Simulation summary

According to MS2, monoclinic GeSi₂O₆ (#5) has a cell volume per atom of 13.0 Å³/atom.
At the PBEsol level, Mn2OS (P-6m2) (at 10 GPa) shows a cell volume per atom of 10.0 Å³/atom.
At the SevenNet-0 (machine-learned potential) level, Nb₂CAl MAX phase (#194) shows a cell volume per atom of 14.8 Å³/atom.
According to r2SCAN, YGa3 (Pm-3m) has a cell volume per atom of 19.1 Å³/atom.